Relaxed structures from a DFT study of P on C's site at the threading edge (a-type) dislocation in SiC (P63mc)

They can include metastable forms and reference structures, such as a clean host or a free molecule. Learned potentials proposed many of the starting structures, and made any amorphous part.

The defect in the dipole's cell (C239PSi240, charge +1), relaxed in r2SCAN:
480
Lattice="13.9724 -16.1839 0.0157 16.7774 16.1839 -0.0009 0 0 10.0766" pbc="T T T"
Si 3.018 -3.26 0.007
Si 8.909 -3.338 0.008
Si 11.856 -3.205 0.008
Si 9.949 -0.537 0.008
Si 12.962 -0.455 0.006
Si 16.023 -0.392 0.008
Si 26.489 -0.384 0.013
Si 23.334 -0.291 0.02
Si 4.046 2.117 0.01
Si 7.638 2.092 0.023
Si 8.991 4.902 0.002
Si 21.197 5.187 0.009
Si 18.186 10.355 0.004
Si 16.834 13.097 0.001
Si 4.817 -0.766 0.075
Si 7.123 -0.807 0.113
Si 19.169 -0.256 0.071
Si 13.348 7.587 0.082
Si 16.822 7.613 0.083
Si 15.143 10.648 0.084
C 19.715 2.596 1.843
C 14.84 -13.959 1.9
C 10.426 -11.25 1.89
C 13.493 -11.271 1.898
C 16.624 -11.306 1.908
C 9.001 -8.595 1.883
C 12.039 -8.606 1.892
C 15.116 -8.586 1.9
C 18.229 -8.562 1.907
C 21.322 -8.543 1.91
C 7.487 -6.011 1.876
C 10.508 -5.968 1.886
C 13.533 -5.906 1.895
C 16.621 -5.842 1.899
C 22.896 -5.762 1.906
C 19.76 -5.726 1.912
C 5.963 -3.468 1.85
C 8.915 -3.377 1.883
C 3.029 -3.256 1.888
C 11.858 -3.23 1.896
C 14.891 -3.167 1.897
C 18.026 -3.053 1.903
C 24.612 -3.078 1.907
C 21.385 -2.947 1.894
C 7.318 -0.771 1.933
C 4.688 -0.672 1.927
C 10.041 -0.557 1.886
C 1.843 -0.482 1.876
C 12.973 -0.462 1.89
C 15.982 -0.395 1.895
C 26.523 -0.404 1.901
C 29.591 -0.434 1.899
C 23.422 -0.312 1.902
C 18.966 -0.129 1.891
C 4.096 2.107 1.897
C 7.487 2.051 1.904
C 10.762 2.199 1.893
C 13.875 2.292 1.883
C 25.483 2.307 1.883
C 28.509 2.256 1.893
C 16.849 2.398 1.864
C 22.59 2.484 1.855
C 5.811 4.817 1.894
C 8.965 4.878 1.902
C 12.088 4.957 1.891
C 15.153 5.031 1.879
C 24.196 5.029 1.876
C 18.155 5.11 1.873
C 21.184 5.134 1.881
C 22.731 7.648 1.878
C 10.452 7.663 1.893
C 13.528 7.678 1.928
C 16.633 7.708 1.922
C 19.663 7.693 1.879
C 21.205 10.219 1.875
C 18.183 10.338 1.88
C 12.05 10.388 1.885
C 15.139 10.415 1.926
C 16.826 13.049 1.888
C 13.761 13.079 1.887
Si 13.207 -14.848 2.529
Si 11.918 -12.156 2.526
Si 15.014 -12.177 2.525
Si 10.502 -9.492 2.525
Si 13.565 -9.492 2.527
Si 16.667 -9.489 2.527
Si 19.779 -9.509 2.527
Si 9.005 -6.861 2.523
Si 5.954 -6.82 2.522
Si 12.033 -6.84 2.525
Si 15.096 -6.784 2.525
Si 18.213 -6.711 2.528
Si 21.32 -6.682 2.533
Si 7.459 -4.297 2.515
Si 4.457 -4.244 2.515
Si 10.428 -4.22 2.522
Si 13.416 -4.122 2.524
Si 16.514 -4.033 2.525
Si 26.135 -3.999 2.535
Si 22.966 -3.938 2.549
Si 19.723 -3.847 2.541
Si 5.99 -1.765 2.511
Si 8.74 -1.637 2.52
Si 3.2 -1.492 2.535
Si 11.576 -1.447 2.52
Si 14.563 -1.381 2.513
Si 17.681 -1.254 2.5
Si 24.902 -1.299 2.545
Si 27.999 -1.326 2.535
Si 5.688 0.996 2.475
Si 9.267 1.155 2.505
Si 2.366 1.267 2.507
Si 12.432 1.308 2.512
Si 15.472 1.383 2.507
Si 23.925 1.447 2.535
Si 26.919 1.366 2.529
Si 18.397 1.529 2.481
Si 4.2 3.921 2.503
Si 7.405 3.889 2.502
Si 10.575 3.999 2.512
Si 13.673 4.077 2.513
Si 25.649 4.074 2.523
Si 16.699 4.155 2.509
Si 22.664 4.226 2.53
Si 19.678 4.294 2.528
Si 8.908 6.714 2.519
Si 11.994 6.749 2.538
Si 15.097 6.794 2.515
Si 18.159 6.83 2.541
Si 21.196 6.845 2.526
Si 24.24 6.763 2.523
Si 19.675 9.418 2.522
Si 10.47 9.487 2.519
Si 13.571 9.492 2.516
Si 16.653 9.486 2.518
Si 18.276 12.093 2.522
Si 15.261 12.196 2.541
Si 17.069 14.826 2.519
Si 21.107 1.816 2.648
Si 21.883 -1.257 2.659
C 5.962 -1.857 4.327
C 13.257 -14.858 4.427
C 11.941 -12.166 4.421
C 15.034 -12.182 4.425
C 10.509 -9.501 4.416
C 13.574 -9.499 4.422
C 16.674 -9.492 4.429
C 19.785 -9.523 4.435
C 9.005 -6.872 4.406
C 12.032 -6.852 4.416
C 5.946 -6.83 4.402
C 15.093 -6.791 4.425
C 18.217 -6.716 4.435
C 21.326 -6.695 4.439
C 4.446 -4.275 4.387
C 7.457 -4.328 4.391
C 10.423 -4.245 4.404
C 13.395 -4.136 4.419
C 16.497 -4.042 4.43
C 26.165 -4.016 4.436
C 19.735 -3.834 4.444
C 8.763 -1.712 4.4
C 3.24 -1.518 4.409
C 11.531 -1.473 4.414
C 14.506 -1.406 4.411
C 17.603 -1.305 4.396
C 21.973 -1.287 4.405
C 24.982 -1.307 4.428
C 28.061 -1.347 4.426
C 5.643 1.066 4.418
C 9.248 1.163 4.422
C 2.405 1.268 4.418
C 12.38 1.302 4.418
C 15.409 1.377 4.411
C 23.976 1.421 4.412
C 26.973 1.352 4.421
C 18.313 1.572 4.393
C 21.13 1.676 4.386
C 4.206 3.928 4.412
C 7.401 3.862 4.415
C 10.567 3.994 4.415
C 13.656 4.071 4.414
C 25.665 4.061 4.416
C 16.675 4.159 4.408
C 22.678 4.217 4.405
C 19.66 4.279 4.403
C 8.911 6.7 4.42
C 12.005 6.744 4.417
C 15.093 6.799 4.402
C 18.141 6.831 4.404
C 21.185 6.837 4.401
C 24.242 6.761 4.407
C 19.665 9.406 4.4
C 10.488 9.466 4.423
C 13.593 9.476 4.405
C 16.649 9.472 4.398
C 18.289 12.076 4.402
C 15.287 12.17 4.412
C 17.121 14.803 4.413
C 22.985 -3.98 4.457
Si 14.873 -13.964 5.049
Si 10.441 -11.26 5.046
Si 13.509 -11.279 5.045
Si 16.63 -11.311 5.042
Si 9.005 -8.602 5.044
Si 12.043 -8.615 5.045
Si 15.117 -8.593 5.044
Si 18.231 -8.573 5.046
Si 21.321 -8.556 5.048
Si 7.484 -6.03 5.042
Si 10.502 -5.984 5.044
Si 13.522 -5.918 5.044
Si 16.611 -5.852 5.046
Si 19.762 -5.737 5.046
Si 5.959 -3.517 5.045
Si 8.903 -3.431 5.049
Si 3.055 -3.271 5.035
Si 11.827 -3.248 5.042
Si 14.857 -3.182 5.043
Si 18.007 -3.072 5.049
Si 24.641 -3.081 5.05
Si 4.8 -0.69 5.002
Si 12.898 -0.476 5.047
Si 15.871 -0.384 5.046
Si 26.596 -0.414 5.047
Si 23.49 -0.343 5.027
Si 7.481 2.009 5.04
Si 4.099 2.119 5.024
Si 10.737 2.194 5.037
Si 28.548 2.247 5.048
Si 13.832 2.278 5.04
Si 25.518 2.291 5.048
Si 16.796 2.405 5.049
Si 19.735 2.544 5.037
Si 22.6 2.46 5.031
Si 5.81 4.804 5.032
Si 8.955 4.854 5.028
Si 12.077 4.943 5.035
Si 15.139 5.024 5.035
Si 24.206 5.025 5.044
Si 18.152 5.099 5.044
Si 21.184 5.112 5.033
Si 10.453 7.648 5.036
Si 22.728 7.637 5.04
Si 13.537 7.675 4.994
Si 16.63 7.705 4.997
Si 19.665 7.684 5.04
Si 21.204 10.205 5.04
Si 18.193 10.331 5.035
Si 12.063 10.379 5.035
Si 15.152 10.401 4.995
Si 16.86 13.043 5.038
Si 13.796 13.075 5.037
Si 22.909 -5.784 5.054
Si 21.439 -2.938 5.064
Si 7.283 -1.035 5.1
Si 9.963 -0.572 5.063
Si 1.92 -0.491 5.057
Si 29.657 -0.441 5.054
Si 18.675 -0.061 5.106
C 14.863 -13.961 6.942
C 13.502 -11.268 6.935
C 16.624 -11.305 6.937
C 10.439 -11.246 6.931
C 9.009 -8.578 6.923
C 12.041 -8.597 6.931
C 15.115 -8.585 6.937
C 18.231 -8.576 6.944
C 21.325 -8.553 6.947
C 7.487 -5.999 6.916
C 10.498 -5.949 6.925
C 13.524 -5.898 6.933
C 16.616 -5.847 6.942
C 19.753 -5.744 6.946
C 5.956 -3.496 6.906
C 8.874 -3.355 6.914
C 3.044 -3.273 6.905
C 11.819 -3.223 6.926
C 14.865 -3.166 6.933
C 18.009 -3.07 6.943
C 24.599 -3.065 6.948
C 5.138 -0.78 6.875
C 6.777 -0.809 6.888
C 9.806 -0.556 6.939
C 2.039 -0.499 6.939
C 12.87 -0.47 6.932
C 15.908 -0.41 6.925
C 26.599 -0.412 6.937
C 29.679 -0.441 6.942
C 18.944 -0.306 6.89
C 23.554 -0.339 6.912
C 4.103 2.119 6.927
C 7.577 2.086 6.937
C 10.786 2.22 6.933
C 13.87 2.291 6.931
C 25.517 2.304 6.933
C 28.539 2.252 6.937
C 16.86 2.371 6.929
C 22.631 2.547 6.895
C 19.741 2.581 6.898
C 5.824 4.796 6.933
C 8.984 4.894 6.923
C 12.098 4.974 6.926
C 15.159 5.035 6.928
C 18.161 5.118 6.918
C 24.209 5.057 6.921
C 21.185 5.173 6.901
C 10.457 7.673 6.93
C 13.535 7.688 6.876
C 16.638 7.715 6.873
C 19.655 7.711 6.914
C 22.729 7.671 6.915
C 21.199 10.226 6.913
C 18.183 10.343 6.92
C 12.054 10.395 6.935
C 15.144 10.421 6.874
C 16.851 13.048 6.919
C 13.778 13.079 6.925
C 22.881 -5.747 6.956
C 21.317 -2.883 6.965
Si 15.091 8.617 7.295
Si 4.586 -2.486 7.546
Si 22.332 0.845 7.534
Si 20.12 0.9 7.545
Si 21.198 3.478 7.548
Si 13.599 5.906 7.544
Si 16.646 5.968 7.548
Si 12 8.593 7.544
Si 18.155 8.596 7.545
Si 13.627 11.304 7.543
Si 16.709 11.284 7.543
Si 16.517 -13.105 7.571
Si 13.353 -13.044 7.568
Si 11.989 -10.367 7.565
Si 15.079 -10.387 7.566
Si 18.222 -10.43 7.567
Si 8.966 -10.312 7.565
Si 7.496 -7.712 7.563
Si 10.525 -7.703 7.564
Si 13.567 -7.69 7.564
Si 16.659 -7.669 7.566
Si 19.769 -7.612 7.567
Si 22.862 -7.593 7.572
Si 5.963 -5.179 7.563
Si 8.967 -5.099 7.567
Si 11.971 -5.007 7.563
Si 15.026 -4.966 7.564
Si 18.136 -4.888 7.565
Si 24.481 -4.863 7.568
Si 21.311 -4.778 7.571
Si 7.348 -2.548 7.569
Si 10.25 -2.337 7.564
Si 13.26 -2.261 7.561
Si 16.334 -2.203 7.562
Si 26.247 -2.179 7.566
Si 19.523 -2.077 7.556
Si 23.072 -2.079 7.568
Si 3.761 0.347 7.566
Si 8.09 0.334 7.587
Si 11.23 0.443 7.569
Si 0.562 0.455 7.561
Si 14.288 0.51 7.568
Si 25.153 0.541 7.566
Si 28.206 0.488 7.57
Si 17.28 0.608 7.578
Si 5.832 2.927 7.57
Si 9.114 3.085 7.558
Si 12.267 3.179 7.558
Si 27.069 3.176 7.567
Si 15.312 3.254 7.564
Si 24.128 3.326 7.56
Si 18.255 3.385 7.558
Si 7.378 5.77 7.554
Si 10.506 5.851 7.553
Si 19.667 5.993 7.558
Si 22.72 5.957 7.561
Si 21.201 8.515 7.558
Si 19.736 11.168 7.556
Si 18.433 13.917 7.554
Si 15.381 13.976 7.553
C 8.954 -10.306 9.447
C 7.501 -7.695 9.442
C 5.968 -5.147 9.434
C 8.984 -5.081 9.448
C 4.531 -2.472 9.429
C 7.407 -2.505 9.433
C 3.574 0.376 9.436
C 8.29 0.374 9.441
C 11.343 0.462 9.449
C 17.442 0.607 9.443
C 20.41 0.888 9.429
C 22.039 0.855 9.427
C 15.356 3.27 9.444
C 24.093 3.331 9.432
C 18.3 3.371 9.422
C 21.2 3.526 9.415
C 13.594 5.885 9.448
C 16.679 5.935 9.44
C 19.671 6.009 9.439
C 22.723 5.977 9.438
C 21.219 8.529 9.439
P 15.082 8.629 9.449
C 18.19 8.605 9.442
C 19.721 11.174 9.445
C 13.59 11.349 9.448
C 16.716 11.329 9.447
C 18.39 13.938 9.445
C 15.333 13.986 9.449
C 14.436 -15.716 9.461
C 16.488 -13.096 9.473
C 13.315 -13.034 9.463
C 11.975 -10.358 9.457
C 15.068 -10.379 9.467
C 18.222 -10.43 9.474
C 10.527 -7.695 9.451
C 13.569 -7.678 9.461
C 16.662 -7.662 9.468
C 19.764 -7.601 9.474
C 22.848 -7.586 9.474
C 11.987 -4.99 9.457
C 15.043 -4.951 9.462
C 18.149 -4.873 9.468
C 24.468 -4.856 9.47
C 21.31 -4.778 9.477
C 10.302 -2.312 9.452
C 13.312 -2.242 9.458
C 16.387 -2.184 9.463
C 26.19 -2.16 9.466
C 19.578 -2.056 9.48
C 23.019 -2.084 9.474
C 14.389 0.527 9.455
C 28.121 0.498 9.463
C 25.02 0.56 9.463
C 5.836 2.887 9.467
C 9.148 3.102 9.465
C 12.305 3.183 9.454
C 27.031 3.189 9.453
C 7.379 5.773 9.461
C 10.515 5.862 9.459
C 11.955 8.6 9.452
Si 14.812 -13.952 10.087
Si 13.481 -11.26 10.085
Si 16.606 -11.299 10.088
Si 10.418 -11.235 10.083
Si 9.004 -8.571 10.082
Si 12.037 -8.589 10.083
Si 15.11 -8.577 10.084
Si 18.225 -8.57 10.085
Si 21.311 -8.545 10.088
Si 7.491 -5.976 10.081
Si 10.508 -5.941 10.082
Si 13.534 -5.887 10.082
Si 16.624 -5.836 10.081
Si 19.749 -5.742 10.088
Si 22.871 -5.738 10.085
Si 5.961 -3.431 10.065
Si 14.901 -3.15 10.081
Si 18.042 -3.049 10.081
Si 24.565 -3.045 10.087
Si 21.317 -2.911 10.073
Si 1.915 -0.477 10.069
Si 29.595 -0.42 10.089
Si 10.834 2.22 10.08
Si 13.927 2.296 10.075
Si 25.458 2.321 10.08
Si 28.486 2.265 10.085
Si 16.928 2.371 10.066
Si 22.568 2.53 10.062
Si 19.822 2.558 10.06
Si 5.819 4.795 10.071
Si 12.095 4.95 10.074
Si 15.18 5.03 10.076
Si 18.211 5.084 10.074
Si 24.191 5.055 10.077
Si 10.417 7.679 10.073
Si 19.701 7.721 10.08
Si 22.745 7.682 10.08
Si 21.212 10.25 10.079
Si 12.029 10.415 10.075
Si 13.725 13.132 10.073

The defect in the dipole's cell (C239PSi240, charge +2, net moment 1 μB), relaxed in r2SCAN:
480
Lattice="13.9724 -16.1839 0.0157 16.7774 16.1839 -0.0009 0 0 10.0766" pbc="T T T"
Si 10.414 -11.239 0.011
Si 3.011 -3.266 0.007
Si 8.904 -3.329 0.009
Si 9.944 -0.524 0.005
Si 26.516 -0.411 0.013
Si 19.127 -0.258 0.021
Si 23.364 -0.309 0.016
Si 4.047 2.11 0.011
Si 7.647 2.097 0.021
Si 25.457 2.307 0.012
Si 28.486 2.253 0.012
Si 22.546 2.525 0.023
Si 21.185 5.212 0.01
Si 16.816 13.047 0.002
Si 13.756 13.074 -0.001
Si 4.809 -0.77 0.076
Si 7.114 -0.8 0.112
C 5.96 -3.469 1.85
C 16.811 2.43 1.844
C 14.837 -13.965 1.902
C 10.417 -11.258 1.895
C 13.489 -11.277 1.901
C 16.624 -11.311 1.909
C 8.997 -8.595 1.885
C 12.034 -8.61 1.894
C 15.115 -8.589 1.901
C 18.233 -8.565 1.907
C 21.333 -8.546 1.908
C 7.486 -6.007 1.877
C 10.505 -5.965 1.887
C 13.53 -5.908 1.894
C 16.62 -5.845 1.896
C 22.916 -5.794 1.9
C 19.763 -5.728 1.911
C 8.91 -3.365 1.883
C 3.025 -3.261 1.888
C 11.852 -3.226 1.894
C 14.884 -3.165 1.895
C 24.631 -3.093 1.911
C 18.017 -3.039 1.899
C 21.446 -3.018 1.887
C 7.299 -0.756 1.936
C 4.679 -0.676 1.927
C 1.839 -0.49 1.876
C 10.029 -0.545 1.883
C 12.954 -0.456 1.882
C 15.934 -0.388 1.869
C 26.552 -0.418 1.9
C 29.597 -0.443 1.899
C 23.483 -0.341 1.895
C 18.837 -0.091 1.903
C 4.101 2.101 1.898
C 7.502 2.058 1.902
C 10.772 2.211 1.89
C 28.501 2.247 1.898
C 13.872 2.297 1.876
C 25.466 2.293 1.896
C 22.558 2.483 1.93
C 19.713 2.63 1.889
C 5.817 4.815 1.893
C 8.977 4.883 1.899
C 12.103 4.969 1.887
C 15.148 5.046 1.876
C 24.191 5.029 1.88
C 18.138 5.134 1.867
C 21.181 5.154 1.88
C 10.475 7.658 1.89
C 13.563 7.698 1.885
C 16.606 7.728 1.88
C 19.649 7.702 1.879
C 22.727 7.656 1.88
C 21.202 10.22 1.875
C 18.178 10.336 1.883
C 12.062 10.378 1.888
C 15.139 10.38 1.885
C 16.821 13.034 1.888
C 13.772 13.061 1.89
Si 13.207 -14.86 2.53
Si 11.915 -12.163 2.529
Si 15.014 -12.183 2.526
Si 10.497 -9.493 2.527
Si 13.563 -9.496 2.528
Si 16.668 -9.494 2.527
Si 19.787 -9.514 2.526
Si 9.001 -6.856 2.524
Si 5.951 -6.808 2.523
Si 12.028 -6.841 2.525
Si 15.092 -6.789 2.525
Si 18.213 -6.717 2.526
Si 21.33 -6.694 2.53
Si 7.456 -4.29 2.516
Si 4.453 -4.243 2.516
Si 10.421 -4.214 2.521
Si 13.406 -4.124 2.523
Si 16.503 -4.042 2.522
Si 23.004 -4.002 2.531
Si 26.158 -4.021 2.535
Si 19.734 -3.861 2.539
Si 5.98 -1.767 2.512
Si 8.725 -1.622 2.52
Si 3.195 -1.499 2.535
Si 11.558 -1.44 2.517
Si 14.52 -1.379 2.508
Si 17.527 -1.272 2.503
Si 24.965 -1.314 2.53
Si 28.024 -1.349 2.532
Si 5.708 0.982 2.472
Si 9.276 1.172 2.503
Si 2.368 1.258 2.507
Si 12.427 1.317 2.507
Si 15.448 1.393 2.5
Si 23.913 1.426 2.532
Si 26.918 1.352 2.529
Si 18.321 1.641 2.484
Si 4.206 3.915 2.502
Si 7.417 3.893 2.5
Si 10.59 4.014 2.508
Si 13.675 4.09 2.509
Si 25.642 4.07 2.527
Si 16.679 4.191 2.504
Si 22.658 4.257 2.525
Si 19.661 4.351 2.511
Si 8.93 6.715 2.515
Si 12.038 6.769 2.514
Si 15.097 6.819 2.514
Si 24.234 6.773 2.524
Si 18.12 6.868 2.516
Si 21.183 6.874 2.523
Si 19.666 9.429 2.521
Si 10.495 9.469 2.516
Si 13.593 9.481 2.516
Si 16.641 9.481 2.519
Si 15.266 12.148 2.519
Si 18.272 12.086 2.522
Si 17.071 14.808 2.518
Si 22.03 -1.363 2.606
Si 21.078 1.857 2.786
P 20.231 -0.212 3.053
C 5.957 -1.858 4.328
C 13.24 -14.863 4.429
C 11.93 -12.171 4.424
C 15.03 -12.186 4.426
C 10.5 -9.506 4.419
C 13.57 -9.502 4.423
C 16.675 -9.494 4.429
C 19.791 -9.523 4.434
C 9.002 -6.872 4.407
C 12.027 -6.854 4.416
C 5.947 -6.818 4.403
C 15.09 -6.794 4.425
C 18.217 -6.715 4.433
C 21.33 -6.691 4.437
C 4.445 -4.272 4.388
C 7.457 -4.322 4.391
C 10.416 -4.241 4.404
C 13.387 -4.137 4.416
C 16.489 -4.045 4.426
C 23.001 -3.977 4.446
C 26.175 -4.022 4.435
C 19.736 -3.818 4.443
C 8.751 -1.698 4.4
C 3.236 -1.521 4.409
C 11.519 -1.467 4.411
C 14.483 -1.397 4.405
C 22.122 -1.366 4.441
C 28.07 -1.357 4.427
C 17.515 -1.284 4.39
C 25.01 -1.307 4.426
C 5.654 1.061 4.417
C 9.261 1.176 4.42
C 2.401 1.263 4.418
C 12.398 1.307 4.413
C 26.927 1.347 4.425
C 15.456 1.378 4.403
C 23.852 1.417 4.419
C 18.411 1.605 4.39
C 4.21 3.925 4.412
C 7.411 3.867 4.414
C 10.581 4.004 4.412
C 13.67 4.072 4.408
C 25.643 4.058 4.422
C 16.688 4.163 4.402
C 19.68 4.329 4.391
C 22.649 4.252 4.404
C 8.925 6.705 4.418
C 12.036 6.76 4.414
C 15.1 6.802 4.408
C 18.124 6.849 4.401
C 24.232 6.763 4.41
C 21.18 6.872 4.401
C 19.663 9.417 4.399
C 10.494 9.469 4.421
C 13.601 9.473 4.414
C 16.649 9.47 4.406
C 15.289 12.139 4.411
C 18.289 12.075 4.401
C 17.12 14.794 4.413
Si 13.507 -11.283 5.047
Si 16.633 -11.316 5.042
Si 9.002 -8.598 5.048
Si 12.039 -8.617 5.046
Si 15.116 -8.597 5.045
Si 18.235 -8.579 5.046
Si 21.332 -8.562 5.048
Si 7.483 -6.021 5.044
Si 10.498 -5.98 5.044
Si 13.518 -5.919 5.043
Si 16.608 -5.857 5.045
Si 19.761 -5.749 5.047
Si 5.955 -3.514 5.047
Si 8.897 -3.419 5.049
Si 3.05 -3.273 5.036
Si 11.818 -3.242 5.04
Si 14.842 -3.178 5.038
Si 17.979 -3.06 5.044
Si 4.793 -0.694 5.003
Si 12.887 -0.472 5.043
Si 15.868 -0.4 5.037
Si 18.782 -0.124 4.97
Si 7.493 2.016 5.039
Si 4.104 2.114 5.025
Si 10.751 2.206 5.035
Si 13.851 2.286 5.034
Si 16.834 2.418 5.049
Si 19.779 2.642 5.036
Si 5.817 4.801 5.031
Si 8.967 4.859 5.026
Si 12.092 4.957 5.031
Si 15.142 5.033 5.034
Si 18.139 5.127 5.044
Si 21.178 5.178 5.049
Si 10.474 7.647 5.034
Si 13.565 7.688 5.035
Si 16.609 7.722 5.037
Si 19.646 7.707 5.04
Si 22.725 7.66 5.045
Si 21.199 10.213 5.041
Si 18.187 10.334 5.037
Si 12.076 10.371 5.038
Si 15.155 10.373 5.037
Si 16.856 13.028 5.038
Si 13.811 13.055 5.037
Si 14.87 -13.969 5.05
Si 10.437 -11.261 5.051
Si 22.918 -5.798 5.058
Si 24.667 -3.094 5.053
Si 21.443 -3.002 5.095
Si 7.268 -1.021 5.099
Si 9.955 -0.562 5.062
Si 1.917 -0.498 5.059
Si 29.664 -0.451 5.058
Si 26.622 -0.424 5.057
Si 23.568 -0.349 5.082
Si 28.535 2.244 5.053
Si 25.486 2.301 5.062
Si 22.559 2.554 5.05
Si 24.205 5.04 5.057
C 18.975 -0.317 6.826
C 14.859 -13.966 6.944
C 10.43 -11.251 6.935
C 13.497 -11.272 6.937
C 16.624 -11.308 6.937
C 9.002 -8.58 6.927
C 12.036 -8.599 6.933
C 15.114 -8.588 6.938
C 18.233 -8.579 6.944
C 21.334 -8.554 6.946
C 7.486 -5.994 6.917
C 10.494 -5.948 6.926
C 13.521 -5.9 6.933
C 16.615 -5.849 6.941
C 19.754 -5.747 6.945
C 5.955 -3.494 6.907
C 3.042 -3.275 6.905
C 8.871 -3.349 6.914
C 11.815 -3.22 6.924
C 14.86 -3.166 6.928
C 18.005 -3.069 6.939
C 24.607 -3.071 6.947
C 5.134 -0.78 6.877
C 6.772 -0.805 6.89
C 2.038 -0.505 6.941
C 9.804 -0.549 6.939
C 12.867 -0.467 6.928
C 15.907 -0.413 6.918
C 26.608 -0.421 6.945
C 29.683 -0.45 6.945
C 23.572 -0.339 6.945
C 4.104 2.116 6.928
C 7.584 2.09 6.936
C 10.798 2.227 6.93
C 28.529 2.246 6.94
C 13.884 2.291 6.922
C 25.498 2.298 6.941
C 16.883 2.364 6.924
C 22.599 2.541 6.894
C 19.781 2.574 6.885
C 5.828 4.795 6.932
C 8.995 4.897 6.922
C 12.113 4.98 6.922
C 15.169 5.033 6.919
C 18.165 5.12 6.917
C 24.198 5.053 6.932
C 21.181 5.185 6.912
C 10.474 7.674 6.928
C 13.57 7.702 6.924
C 16.616 7.728 6.919
C 19.647 7.719 6.914
C 22.725 7.679 6.919
C 21.198 10.23 6.913
C 18.183 10.344 6.916
C 12.059 10.391 6.93
C 15.149 10.385 6.924
C 16.85 13.036 6.92
C 13.785 13.065 6.925
C 22.887 -5.751 6.955
C 21.322 -2.896 6.978
Si 4.581 -2.487 7.547
Si 19.522 -2.084 7.543
Si 17.298 0.589 7.538
Si 20.125 0.879 7.539
Si 18.26 3.392 7.548
Si 16.518 -13.11 7.571
Si 13.352 -13.049 7.571
Si 11.987 -10.369 7.569
Si 15.079 -10.391 7.567
Si 18.226 -10.435 7.568
Si 8.964 -10.31 7.572
Si 7.492 -7.703 7.567
Si 10.522 -7.701 7.566
Si 13.565 -7.692 7.565
Si 16.66 -7.675 7.565
Si 19.776 -7.622 7.567
Si 5.959 -5.175 7.565
Si 8.965 -5.092 7.568
Si 11.967 -5.005 7.562
Si 15.021 -4.968 7.56
Si 18.134 -4.893 7.56
Si 24.495 -4.877 7.568
Si 21.316 -4.803 7.576
Si 7.343 -2.543 7.57
Si 10.245 -2.329 7.563
Si 13.252 -2.258 7.558
Si 16.324 -2.204 7.556
Si 26.266 -2.197 7.571
Si 23.089 -2.099 7.577
Si 3.758 0.343 7.568
Si 8.087 0.338 7.586
Si 0.565 0.448 7.563
Si 11.228 0.451 7.566
Si 14.285 0.513 7.558
Si 25.176 0.532 7.585
Si 28.218 0.478 7.576
Si 22.343 0.836 7.563
Si 5.836 2.926 7.57
Si 9.123 3.09 7.556
Si 12.277 3.19 7.554
Si 27.067 3.173 7.573
Si 15.318 3.26 7.554
Si 24.121 3.326 7.569
Si 21.197 3.504 7.578
Si 7.387 5.767 7.553
Si 10.521 5.854 7.552
Si 13.612 5.917 7.553
Si 16.638 5.981 7.557
Si 19.656 6.013 7.564
Si 22.717 5.975 7.57
Si 21.19 8.524 7.562
Si 8.907 8.579 7.555
Si 12.022 8.591 7.554
Si 15.097 8.616 7.556
Si 18.14 8.605 7.558
Si 19.729 11.168 7.557
Si 13.638 11.284 7.555
Si 16.705 11.269 7.556
Si 18.427 13.907 7.557
Si 15.387 13.962 7.556
C 7.493 -7.693 9.445
C 5.963 -5.147 9.436
C 8.982 -5.076 9.449
C 4.524 -2.475 9.429
C 7.402 -2.501 9.435
C 3.566 0.371 9.436
C 8.288 0.378 9.441
C 11.343 0.475 9.446
C 14.385 0.532 9.444
C 17.447 0.598 9.433
C 20.404 0.89 9.447
C 15.361 3.275 9.433
C 18.305 3.388 9.424
C 21.199 3.534 9.437
C 13.627 5.928 9.446
C 16.653 5.983 9.439
C 19.661 6.02 9.439
C 22.718 5.981 9.443
C 21.194 8.529 9.442
C 15.095 8.622 9.447
C 18.137 8.607 9.444
C 19.715 11.17 9.446
C 16.687 11.277 9.449
C 18.374 13.917 9.447
C 14.434 -15.724 9.462
C 16.486 -13.101 9.474
C 13.31 -13.041 9.466
C 11.968 -10.364 9.461
C 15.066 -10.383 9.468
C 18.225 -10.433 9.474
C 8.946 -10.311 9.451
C 10.521 -7.696 9.454
C 13.565 -7.681 9.462
C 16.664 -7.665 9.467
C 19.776 -7.604 9.474
C 11.984 -4.988 9.457
C 15.041 -4.953 9.459
C 18.15 -4.874 9.465
C 24.48 -4.866 9.47
C 21.319 -4.792 9.475
C 10.299 -2.304 9.452
C 13.308 -2.239 9.455
C 16.38 -2.185 9.457
C 26.213 -2.189 9.471
C 19.573 -2.054 9.485
C 23.035 -2.096 9.476
C 25.036 0.545 9.472
C 28.127 0.488 9.465
C 22.039 0.85 9.452
C 5.841 2.886 9.467
C 9.159 3.107 9.463
C 12.32 3.206 9.45
C 27.021 3.179 9.46
C 24.073 3.314 9.453
C 7.389 5.772 9.46
C 10.533 5.866 9.455
C 8.908 8.588 9.456
C 12.02 8.6 9.452
C 13.618 11.294 9.451
C 15.334 13.97 9.451
Si 16.919 2.386 10.042
Si 14.812 -13.961 10.089
Si 13.479 -11.266 10.087
Si 16.607 -11.304 10.089
Si 8.996 -8.569 10.084
Si 12.032 -8.591 10.084
Si 15.109 -8.582 10.084
Si 18.231 -8.576 10.085
Si 21.333 -8.55 10.086
Si 7.487 -5.97 10.082
Si 10.503 -5.938 10.082
Si 13.529 -5.889 10.081
Si 16.621 -5.841 10.078
Si 19.753 -5.752 10.086
Si 22.893 -5.759 10.079
Si 5.956 -3.429 10.065
Si 11.849 -3.201 10.083
Si 14.89 -3.152 10.077
Si 18.029 -3.057 10.074
Si 24.591 -3.067 10.087
Si 21.344 -2.94 10.067
Si 1.908 -0.494 10.07
Si 12.951 -0.448 10.074
Si 15.995 -0.392 10.059
Si 29.603 -0.441 10.09
Si 10.846 2.239 10.076
Si 13.926 2.308 10.066
Si 19.82 2.577 10.08
Si 5.827 4.792 10.071
Si 9.009 4.908 10.076
Si 12.129 4.992 10.071
Si 15.18 5.05 10.067
Si 18.178 5.133 10.067
Si 24.183 5.058 10.08
Si 10.48 7.678 10.071
Si 13.572 7.713 10.072
Si 16.617 7.738 10.074
Si 19.65 7.737 10.08
Si 22.73 7.694 10.082
Si 21.203 10.253 10.08
Si 12.054 10.398 10.071
Si 15.138 10.394 10.074
Si 18.173 10.35 10.078
